DFT results

formula; symmetry; system; method; remark; net spin on all the Ge atoms [electrons]; net spin on all the H atoms [electrons]; net spin on all the O atoms [electrons]; net spin on all the Y atoms [electrons]
alpha-quartz GeO2; P3121; substitutional yttrium impurity at the germanium site adjacent to a hydrogen interstitial (Y_Ge–H_i), charge +1, spin 1/2, about C1 symmetry; DD-PBE0 on HSE06 geometries; a lower, rearranged state exists; -0.01; 0.00; 1.01; 0.00